{"formula": "Lu3CuO5", "sg": "No. 157", "xc": "DFT-r2SCAN", "formation energy from the elements [eV atom⁻¹]": -3.21}
{"formula": "Nb2CoP", "sg": "No. 11", "xc": "DFT-r2SCAN", "formation energy from the elements [eV atom⁻¹]": -0.70}
{"formula": "VMn3Pd2", "sg": "No. 65", "xc": "DFT-r2SCAN", "formation energy from the elements [eV atom⁻¹]": -0.40}
{"formula": "Ti5Cr4", "sg": "P-3m1", "xc": "DFT-r2SCAN", "formation energy from the elements [eV atom⁻¹]": 0.08}
{"formula": "SrMn3HfN5", "sg": "No. 63", "xc": "DFT-r2SCAN", "formation energy from the elements [eV atom⁻¹]": -0.95}
{"formula": "Fr2NaBiBr6", "sg": "No. 225", "xc": "HSEsol", "formation energy from the elements [eV atom⁻¹]": -1.46}
{"formula": "MgSn2Sb2", "sg": "Cmc21", "xc": "r²SCAN+rVV10", "formation energy from the elements [eV atom⁻¹]": -0.03}
{"formula": "LiPt2Ga", "sg": "Fm-3m", "xc": "DFT-r2SCAN", "formation energy from the elements [eV atom⁻¹]": -0.76}
{"formula": "Ca4O3", "sg": "No. 221", "xc": "DFT-r2SCAN", "formation energy from the elements [eV atom⁻¹]": -2.64}
{"formula": "Na2Rh2Cd2B", "sg": "I4/mmm", "xc": "DFT-r2SCAN", "formation energy from the elements [eV atom⁻¹]": -0.19}
{"formula": "Fe2AlO4", "sg": "No. 74", "xc": "r²SCAN+U", "formation energy from the elements [eV atom⁻¹]": -2.20}
{"formula": "GaRuNbO6", "sg": "P2/c", "xc": "DFT-r2SCAN", "formation energy from the elements [eV atom⁻¹]": -2.08}
{"formula": "Sr3PbSe4", "sg": "No. 63", "xc": "r²SCAN+rVV10", "formation energy from the elements [eV atom⁻¹]": -1.93}
{"formula": "Hg3Cd4Te6I2", "sg": "No. 156", "xc": "DFT-r2SCAN", "formation energy from the elements [eV atom⁻¹]": -0.42}
{"formula": "YPtB", "sg": "No. 198", "xc": "DFT-r2SCAN", "formation energy from the elements [eV atom⁻¹]": -0.95}
{"formula": "InSi2Sb", "sg": "Cc", "xc": "r²SCAN+rVV10", "formation energy from the elements [eV atom⁻¹]": -0.06}